DFT results

Q: What does r2SCAN give for monoclinic Lu3O4F (Cc)?
A: The magnetic moment is 0.00 μB per atom.

Q: What does r²SCAN+U+rVV10 give for trigonal CoThI6 (P-31c)?
A: The magnetic moment is 0.00 μB per atom.

Q: What does r²SCAN+U+rVV10 give for triclinic NiMn2Cl6 (P-1)?
A: The magnetic moment is 1.11 μB per atom.

Q: What does r2SCAN give for triclinic Sm3(BO3)S3 (P-1) (remark: 4f moments left out)?
A: The magnetic moment is 0.00 μB per atom.

Q: What does r2SCAN give for Na2HgBi (P4/mmm)?
A: The magnetic moment is 0.00 μB per atom.

Task: estimate the r2SCAN result for tetragonal Ag2NiVS4 (P-42c).
Answer: magnetic moment 0.12 μB per atom

Task: estimate the r²SCAN+rVV10 result for tetragonal LuBi(PO4)2 (I-4m2).
Answer: magnetic moment 0.00 μB per atom

Q: What does r²SCAN+rVV10 give for cubic Li2EuSn (Fm-3m)?
A: The magnetic moment is 1.75 μB per atom.

Q: What does PBE give for K3Mn2Si2O8 (P2)?
A: The magnetic moment is 0.00 μB per atom.

Task: estimate the r2SCAN result for Ba3LuS4Cl (I4/mcm).
Answer: magnetic moment 0.00 μB per atom

Task: estimate the r²SCAN+U+rVV10 result for CaLaMnO4 (P4/nmm).
Answer: magnetic moment 0.00 μB per atom

Task: estimate the r²SCAN+rVV10 result for monoclinic Sb2SeS2 (P21).
Answer: magnetic moment 0.00 μB per atom